Simulation summary

When the hydrogen-aluminum pair (H_i–Al_La) in hexagonal lanthanum(III) oxide (charge 0, spin 1/2, about C1 symmetry, nucleus: La with 7 O at 2.33 to 2.92 Å, 3.74 Å from the atom with the most spin) is calculated with HSE06 hybrid DFT (remark: this charge is never the stable one; the cell is far too small for this state; the isotropic part lacks core polarization), the principal ¹³⁹La hyperfine coupling of smallest magnitude is 46.0 MHz, the intermediate-magnitude principal value of the ¹³⁹La hyperfine tensor is 51.0 MHz and the principal ¹³⁹La hyperfine coupling of largest magnitude is 64.1 MHz.